Calculated properties

Within PBE, hexagonal close-packed elemental potassium is found to have a lowest optical phonon at the zone centre (negative if imaginary) of 29.72 cm⁻¹.